Calculated properties

formula & case & theory & remark & result \\
\hline
SiO₂ (amorphous, surface OH: 4.1 nm⁻²) & gain peak (mostly the antisymmetric deformation of CH3 bonded to N; the lower in wavenumber of 2 such) in the infrared difference spectrum (after less before, reacting groups only, field normal to the surface, 20 cm-1 line width) of the step O-H* + SiMe2(NMe2)2 → O-SiMe(NMe2)2* + CH4, 1.5 nm² cell & r2SCAN+rVV10 & such values missed their lab check in r2SCAN+rVV10; one small patch, and a learned potential made the glass; the product may have lower forms & harmonic wavenumber 1477 cm-1 \\
clean (2 × 1) Si(001) surface & band of the symmetric B-H stretch of BH2 bonded to Si (one mode per cell) at the reacting site after the step BH3(g) → BH2* + H* (at the two atoms of one dimer (bare Si and bare Si)), 2.4 nm² cell & r2SCAN+rVV10 & the product may have lower forms & harmonic wavenumber 2561 cm-1; anharmonic wavenumber (Morse estimate) 2461 cm-1; harmonic wavenumber with D in place of H 1852 cm-1 \\